First-principles data

Formula & Case & Functional & Remark & Result \\
\hline
amorphous In-Zn oxide (In:Zn = 1:3) & Zn atom (neighbours O at 1.95, 1.95, 2.00 and 2.10 Å; nearest metal Zn at 2.86 Å; 2.65 Å from the defect) at an O vacancy (charge +2; the missing O was bonded to 2 In and 1 Zn; nearest metals In at 2.4 Å, In at 2.4 Å, Zn at 2.7 Å, Zn at 3.0 Å and Zn at 3.4 Å) & HSE06 on r2SCAN geometries & such values missed their lab check; a learned potential made the glass & QCC C_Q for Zn-67 19.8 MHz; η$_Q$ 0.86 \\
amorphous oxide of In and Zn in the atomic ratio 1:5 & Zn atom (bonded to 4 O at 1.88 to 2.12 Å), defect-free, quenched sample 3 & HSE06 on r2SCAN geometries & such values missed their lab check; a learned potential made the glass & QCC C_Q for Zn-67 39.7 MHz \\
amorphous oxide of In and Zn in the atomic ratio 1:2 & Zn atom (bonded to 4 O at 1.95 to 1.99 Å) (the higher in coupling of 2 such), defect-free, quenched sample 7 & HSE06 on r2SCAN geometries & such values missed their lab check; a learned potential made the glass & QCC C_Q for Zn-67 22.0 MHz \\
amorphous 1:3:6 indium-gallium-zinc oxide & Zn atom (bonded to 4 O; 3.93 Å from the defect) at interstitial H (charge -1; as H on metal; nearest metals Zn at 1.6 Å, Zn at 1.7 Å, Zn at 2.8 Å, Zn at 2.8 Å and Ga at 2.9 Å) & r²SCAN & such values missed their lab check; a learned potential made the glass; usually not the lowest form at this charge; includes a lasting rearrangement of the glass & QCC C_Q for Zn-67 23.3 MHz; η$_Q$ 0.82 \\
amorphous In-Ga-Zn oxide (In:Ga:Zn = 1:4:1) & Zn atom (bonded to 4 O at 1.87 to 2.12 Å), defect-free, quenched sample 4 & r²SCAN & such values missed their lab check; a learned potential made the glass & QCC C_Q for Zn-67 28.8 MHz; η$_Q$ 0.67 \\
amorphous oxide of Ga and Zn in the atomic ratio 1:5 & Zn atom (with a share of the trapped electrons; neighbours O at 1.89 and 1.93 Å; nearest metal Ga at 2.45 Å; 1.57 Å from the defect) at an O vacancy (charge 0; the missing O was bonded to 1 Ga and 2 Zn; nearest metals Zn at 1.6 Å, Zn at 1.6 Å, Ga at 1.6 Å, Zn at 3.2 Å and Zn at 3.4 Å) & r²SCAN & such values missed their lab check; a learned potential made the glass & QCC C_Q for Zn-67 35.3 MHz; η$_Q$ 0.33 \\
amorphous 2:1:3 indium-gallium-zinc oxide & Zn atom (bonded to 4 O; 3.59 Å from the defect) at an O vacancy (charge +2; the missing O was bonded to 3 In and 1 Ga; nearest metals In at 2.2 Å, In at 2.3 Å, In at 2.5 Å, Ga at 2.6 Å and Ga at 3.1 Å) & LAK on r2SCAN geometries & such values missed their lab check; a learned potential made the glass; the sign means little, as η is near 1 & QCC C_Q for Zn-67 16.7 MHz \\
amorphous In-Ga-Zn oxide (In:Ga:Zn = 1:1:4) & Zn atom (bonded to 4 O; 3.55 Å from the defect) at an O vacancy with one H 3.6 Å away (charge -1; as H on metal; the missing O was bonded to 2 In and 2 Zn; the metals nearest to the vacant site are In at 1.8 Å, In at 2.1 Å, Zn at 2.3 Å, Zn at 2.4 Å and In at 3.5 Å) & HSE06 on r2SCAN geometries & such values missed their lab check; a learned potential made the glass; it may ionize in a larger cell; metals trap two of the electrons, and in HSE06 such forms are almost never as stable as charge +1 & QCC C_Q for Zn-67 12.6 MHz \\
amorphous oxide of In and Zn in the atomic ratio 2:1 & Zn atom (bonded to 5 O; to 4 O without the defect; 2.66 Å from the defect) at interstitial H (charge -1; as a hydroxyl; nearest metals Zn at 2.5 Å, Zn at 2.7 Å, In at 2.7 Å, In at 3.0 Å and In at 3.0 Å) & r²SCAN & such values missed their lab check; a learned potential made the glass; the structure isn't a minimum in HSE06; it may ionize in a larger cell; metals trap two of the electrons, and in HSE06 such forms are almost never as stable as charge +1; includes a lasting rearrangement of the glass & QCC C_Q for Zn-67 -24.7 MHz; η$_Q$ 0.36 \\
amorphous In-Ga-Zn oxide (In:Ga:Zn = 2:3:1) & Zn atom (bonded to 4 O at 1.92 to 2.11 Å), defect-free, quenched sample 8 & HSE06 on r2SCAN geometries & such values missed their lab check; a learned potential made the glass & QCC C_Q for Zn-67 -24.8 MHz \\
amorphous oxide of Ga and Zn in the atomic ratio 1:1 & Zn atom (bonded to 4 O at 1.85 to 2.10 Å), defect-free, quenched sample 3 & r²SCAN & such values missed their lab check; a learned potential made the glass & QCC C_Q for Zn-67 28.5 MHz; η$_Q$ 0.77 \\
amorphous oxide of Ga and Zn in the atomic ratio 2:1 & Zn atom (bonded to 4 O; to 3 O without the defect; 2.97 Å from the defect) at interstitial H (charge -1; as H on metal; nearest metals Ga at 1.6 Å, Ga at 2.7 Å, Zn at 3.0 Å, Zn at 3.0 Å and Ga at 3.1 Å) & HSE06 on r2SCAN geometries & such values missed their lab check; a learned potential made the glass; usually not the lowest form at this charge & QCC C_Q for Zn-67 -7.5 MHz \\
amorphous In-Zn oxide (In:Zn = 5:1) & Zn atom (bonded to 5 O; 2.66 Å from the defect) at interstitial H (charge +1; as a hydroxyl; nearest metals Zn at 2.4 Å, In at 2.6 Å, Zn at 2.7 Å, In at 2.7 Å and In at 2.8 Å) & LAK on r2SCAN geometries & such values missed their lab check; a learned potential made the glass & QCC C_Q for Zn-67 -13.4 MHz \\
amorphous 4:1:1 indium-gallium-zinc oxide & Zn atom (bonded to 4 O at 1.93 to 1.99 Å), defect-free, quenched sample 7 & r²SCAN & such values missed their lab check; a learned potential made the glass; the sign means little, as η is near 1 & QCC C_Q for Zn-67 -15.2 MHz; η$_Q$ 0.93 \\
amorphous In-Ga-Zn oxide (In:Ga:Zn = 1:2:1) & Zn atom (bonded to 5 O; 3.79 Å from the defect) at an O vacancy holding one H (charge -1; as H on metal; the missing O was bonded to 1 In and 2 Ga; nearest metals Ga at 1.9 Å, In at 2.0 Å, Ga at 2.5 Å, Zn at 2.7 Å and In at 3.1 Å) & HSE06 on r2SCAN geometries & such values missed their lab check; a learned potential made the glass; metals trap two of the electrons, and in HSE06 such forms are almost never as stable as charge +1; includes a lasting rearrangement of the glass & QCC C_Q for Zn-67 -12.2 MHz \\
amorphous 1:3:2 indium-gallium-zinc oxide & Zn atom (bonded to 4 O; 3.30 Å from the defect) at an O vacancy (charge +2; the missing O was bonded to 1 In and 2 Ga; nearest metals In at 2.2 Å, Ga at 2.4 Å, Ga at 2.8 Å, Ga at 2.9 Å and Zn at 3.0 Å) & LAK on r2SCAN geometries & such values missed their lab check; a learned potential made the glass & QCC C_Q for Zn-67 27.2 MHz \\
InGaZnO$_4$ in a low-density amorphous state at 5.53 g/cm³ & Zn atom (bonded to 4 O; 3.60 Å from the defect) at interstitial H (charge -1; as H on metal; nearest metals Ga at 1.5 Å, Ga at 2.7 Å, Ga at 2.8 Å, Ga at 3.2 Å and Zn at 3.3 Å) & r²SCAN & such values missed their lab check; a learned potential made the glass; usually not the lowest form at this charge; includes a lasting rearrangement of the glass & QCC C_Q for Zn-67 -11.7 MHz; η$_Q$ 0.59 \\
amorphous 1:1:2 indium-gallium-zinc oxide & Zn atom (bonded to 4 O; to 5 O without the defect; 3.64 Å from the defect) at an O vacancy with one H 3.7 Å away (charge -1; as H on metal; the missing O was bonded to 2 Ga and 1 Zn; the metals nearest to the vacant site are Zn at 1.4 Å, In at 1.9 Å, Zn at 2.3 Å, Ga at 3.0 Å and Zn at 3.3 Å) & r²SCAN & such values missed their lab check; a learned potential made the glass; metals trap two of the electrons, and in HSE06 such forms are almost never as stable as charge +1 & QCC C_Q for Zn-67 -19.1 MHz; η$_Q$ 0.59 \\
amorphous oxide of Ga and Zn in the atomic ratio 1:2 & Zn atom (bonded to 4 O at 1.84 to 2.24 Å), defect-free, quenched sample 7 & r²SCAN & such values missed their lab check; a learned potential made the glass & QCC C_Q for Zn-67 42.8 MHz; η$_Q$ 0.52 \\
amorphous 5:1:3 indium-gallium-zinc oxide & Zn atom (bonded to 4 O; 2.43 Å from the defect) at an O vacancy (charge +2; the missing O was bonded to 2 In and 2 Zn; nearest metals In at 2.1 Å, Zn at 2.4 Å, In at 2.6 Å, Zn at 2.8 Å and Zn at 2.8 Å) & r²SCAN & such values missed their lab check; a learned potential made the glass; includes a lasting rearrangement of the glass & QCC C_Q for Zn-67 29.5 MHz; η$_Q$ 0.68 \\
amorphous 3:1:2 indium-gallium-zinc oxide & Zn atom (bonded to 4 O; 3.24 Å from the defect) at interstitial H (charge +1; as a hydroxyl; nearest metals Zn at 2.4 Å, In at 2.5 Å, Zn at 2.7 Å, In at 2.8 Å and Ga at 2.8 Å) & r²SCAN & such values missed their lab check; a learned potential made the glass & QCC C_Q for Zn-67 -24.8 MHz; η$_Q$ 0.78 \\
amorphous 5:1:6 indium-gallium-zinc oxide & Zn atom (bonded to 4 O; to 5 O without the defect; 2.85 Å from the defect) at an O vacancy with one H 3.3 Å away (charge -1; as H on metal; the missing O was bonded to 2 In and 2 Zn; the metals nearest to the vacant site are In at 1.6 Å, Zn at 1.8 Å, Zn at 2.0 Å, Zn at 2.3 Å and Zn at 3.6 Å) & r²SCAN & such values missed their lab check; a learned potential made the glass; it may ionize in a larger cell; metals trap two of the electrons, and in HSE06 such forms are almost never as stable as charge +1; the sign means little, as η is near 1 & QCC C_Q for Zn-67 -13.9 MHz; η$_Q$ 0.92 \\
amorphous oxide of In and Zn in the atomic ratio 1:1 & Zn atom (bonded to 4 O; 3.72 Å from the defect) at an O vacancy holding two H (charge +2; as one H on metal and a hydroxyl; the missing O was bonded to 3 In and 1 Zn; nearest metals Zn at 1.8 Å, In at 2.2 Å, In at 2.3 Å, In at 2.8 Å and In at 3.0 Å) & r²SCAN & such values missed their lab check; a learned potential made the glass & QCC C_Q for Zn-67 -26.0 MHz; η$_Q$ 0.63 \\
amorphous oxide of Ga and Zn in the atomic ratio 5:1 & Zn atom (bonded to 4 O; 3.70 Å from the defect) at interstitial H (charge -1; as a hydroxyl; nearest metals Ga at 2.3 Å, Ga at 2.6 Å, Ga at 2.7 Å, Zn at 3.0 Å and Ga at 3.2 Å) & LAK on r2SCAN geometries & such values missed their lab check; a learned potential made the glass; metals trap two of the electrons; includes a lasting rearrangement of the glass & QCC C_Q for Zn-67 -20.0 MHz \\